Pd₁₂In₂AlGa (space group No. 139), cell parameters taken from Ni₁₂In₂AlGa
functional: r²SCAN
calculated E_gap: 0.00 eV

Ta₂MoSe₄Te₂ (space group No. 156), biaxial ε_∥ = +3%, (0001) plane
functional: HSE
calculated E_gap: 0.00 eV

ZrPd₇ (space group No. 225), at 3 gigapascals
functional: LAK
calculated E_gap: 0.00 eV

Si₃N (space group No. 65), at 4.5 gigapascals
functional: HSE
calculated E_gap: 0.00 eV